According to r2SCAN+rVV10, C22H18 (P-1) has an energy separation ΔE to the next valence band of 0.73 eV.